Crystal; System; Method; Remark; Core-level In 3d binding-energy shift (relative to its element's mean in the defect-free film) [eV]
amorphous In-Ga-Zn oxide (In:Ga:Zn = 4:1:1); "In atom (neighbours O at 2.05, 2.15, 2.33, 2.40 and 2.52 Å; H at 1.77 Å; nearest metal Zn at 3.18 Å; 1.77 Å from the defect) at an O vacancy holding one H (charge -1; as H on metal; the missing O was bonded to 2 In, 1 Ga and 1 Zn; nearest metals Zn at 2.0 Å, In at 2.2 Å, In at 2.3 Å, Ga at 2.5 Å and Ga at 3.3 Å)"; r²SCAN ΔSCF; "not checked against measurements; a learned potential made the glass; it may ionize in a larger cell; metals trap two of the electrons, and in HSE06 such forms are almost never as stable as charge +1; without the cell's charged background, about 0.2 eV higher per unit of positive charge"; -0.23
a-InGaZnO4 at a low density of 4.75 g/cm³; "In atom (neighbours O at 2.09, 2.09, 2.25 and 2.34 Å; H at 1.74 Å; nearest metal Zn at 3.03 Å; 1.74 Å from the defect) at two interstitial H from a split H2 (charge 0; as one H on metal and a hydroxyl; the metals nearest to either H are In at 1.7 Å, Zn at 2.4 Å, Zn at 2.4 Å, In at 2.8 Å and Zn at 3.4 Å)"; HSE06 ΔSCF on r²SCAN geometries; "not checked against measurements; a learned potential made the glass; the structure isn't a minimum in HSE06"; -0.08
amorphous In-Ga-Zn oxide (In:Ga:Zn = 2:3:1); "In atom (with a share of the trapped electrons; neighbours O at 2.17, 2.27, 2.27 and 2.40 Å; H at 1.91 Å; nearest metal Ga at 2.82 Å; 1.77 Å from the defect) at an O vacancy holding one H (charge -1; as H on metal; the missing O was bonded to 1 In, 1 Ga and 1 Zn; nearest metals In at 1.8 Å, Zn at 2.1 Å, Ga at 2.3 Å, In at 3.2 Å and In at 3.3 Å)"; LAK ΔSCF on r²SCAN geometries; "not checked against measurements; a learned potential made the glass; it may ionize in a larger cell; metals trap two of the electrons, and in HSE06 such forms are almost never as stable as charge +1; includes a lasting rearrangement of the glass; without the cell's charged background, about 0.2 eV higher per unit of positive charge"; -0.03
amorphous indium zinc oxide with an atomic In:Zn ratio of 5:1; "In atom (neighbours O at 2.06, 2.06, 2.17 and 2.17 Å; H at 1.87 Å; nearest metal Zn at 3.07 Å; 1.87 Å from the defect) at interstitial H (charge -1; as H on metal; nearest metals In at 1.9 Å, In at 2.0 Å, In at 2.8 Å, Zn at 3.0 Å and In at 3.2 Å)"; r²SCAN ΔSCF; "not checked against measurements; a learned potential made the glass; usually not the lowest form at this charge; includes a lasting rearrangement of the glass; without the cell's charged background, about 0.2 eV higher per unit of positive charge"; -0.24